Computed values

At the ωB97M-V/SMD//B3LYP-D4 level, the transition state in the aqueous cleavage of the Ti-O bond of Ti(OH)F2-OTi(OH)3 (a cluster model of TiO2) by OH⁻ (3 further explicit waters, etchant at 1 mol/L, hydrolysis; at this point: Ti-O breaks) shows a bond order (Wiberg) of the Ti–O linkage to the departing fragment of 0.06, an IAO charge on the central Ti atom of 1.45 e and an IAO atomic charge on the departing O atom of -0.85 e.